monoclinic RbH₂PO₃(011) slab [P2₁/c], outermost layer H, subsurface H and O, from the bulk band edges; r2SCAN; electron affinity: -0.28 eV